DFT results

Formula	Method	Ideal work of separation [J/m^2]	Shortest nearest-neighbour distance across the interface [Å]	Work function of W minus that of NiAl [eV]
W(110) (Pm-3n) grown on NiAl(110) (Pm-3m)	r²SCAN+rVV10	4.24	2.42	-0.21